crystal, symmetry, case, method, energy relative to the unstrained cell [meV/atom], "mean in-plane stress, positive in tension [GPa]"
Sc3InAlN5, Cm, +1.2% biaxial strain in the (100) plane, SevenNet-l3i5+D3(BJ) (machine-learned potential), 3.907, 4.679